At the PBEsol (partly with r²SCAN force constants) + T-matrix and Boltzmann transport level, Mg incorporated on the In sublattice in rhombohedral indium gallium zinc oxide (R3m) (ordered model, charge -1, no free-carrier scattering, 1e20 defects/cm³, 300 K, relaxation-time approximation) (remark: the same calculation in r2SCAN missed its lab check on dopants that give free carriers; the defect's scattering is probably a little low; the real, disordered material conducts heat much less well) shows a phonon mean free path (MFP) at which cumulative κ reaches 50% of the total of 180 nm.